Calculated properties

cubic TiNbCo6 (Fm-3m, cubic) | PBEsol+DMFT | long-time d-shell moment in the paramagnet (maximum over sites): 0.271 Bohr magnetons | max. d-shell μ_inst: 1.731 Bohr magnetons